Simulation summary

[HSE06@PBE] ordered Al0.75In0.25P (Amm2, #38), under uniaxial strain of +2.25% in the [100] direction, other dimensions fixed: calculated minimum direct band gap = 2.280 eV